AMSET without the carriers' screening of phonons (r2SCAN's bands fitted to HSE06's, with spin-orbit coupling) predicts that chalcopyrite CuAlTe₂ has a share of polar phonons in the pure crystal's scattering of electrons at 300 K of 91 %, a ratio of the best axis's peak power factor with electrons at 300 K by AMSET to the worst axis's at that doping of 1.2, a peak power factor with electrons at 300 K by AMSET along the best axis of 36.2 μW/(cm K²), a conductivity with 10¹⁹ electrons per cm³ at 300 K by AMSET of 371 S/cm and a mobility with 10¹⁹ electrons per cm³ at 300 K by AMSET of 231 cm²/(V s).
r2SCAN+rVV10 gives Y5HgTe4 in I4/m a volume of 29.0 Å³ per atom.